Computed values

With r²SCAN, we obtain for LaAlO3 [Cmcm] an electrons per atom (filled shells, O 2p) of 5.0 and a band centre from the valence band top (filled shells, O 2p) of -1.51 eV.

Calculations on CsKZn2Sb2 [P-3m1] with r²SCAN+rVV10 yield a hole mass (in the ab plane) of 0.24 m_e and a hole mass (along c) of 5.4 m_e.